[r²SCAN+rVV10] monoclinic gallium(III) telluride (No. 9): κph,a (300 K, r2SCAN BTE) = 3.53 W/mK, κL along b at 300 K (r2SCAN, phonon BTE) = 2.60 W/mK, lattice thermal conductivity along [001] at 300 K obtained by solving the BTE with r2SCAN force constants = 3.71 W/mK, Λ at κ_cum/κL = 0.5 (r2SCAN phonon BTE, 300 K) = 67.1 nm, directionally averaged lattice thermal conductivity κl at 300 K for a monoisotopic composition (Peierls–Boltzmann equation, r2SCAN) = 3.30 W/mK, 4-phonon to total scattering rate ratio for heat-carrying modes (phonon BTE, r2SCAN, 300 K) = 11.3 %; vs measured: Ga2Te3 (sphalerite, F-43m): thermal conductivity = 0.469 W/(m K) (300 K, lattice part); Ga2Te3 (zinc-blende, F-43m): thermal conductivity = 0.5 W/(m K) (polycrystal, approximate, nearly temperature independent, fully dense, with vacancy planes)
[r²SCAN+U] triclinic CuLu₃O₆(11̄0) slab (No. 2): ionization potential (IP) = 6.26 eV
[r2SCAN] rhombohedral MoV₄ (No. 166): V/N = 13.8 A^3/atom
[r2SCAN] hexagonal B₇BeOs₄ (No. 186), spin polarization neglected: formation energy per atom = -0.24 eV atom⁻¹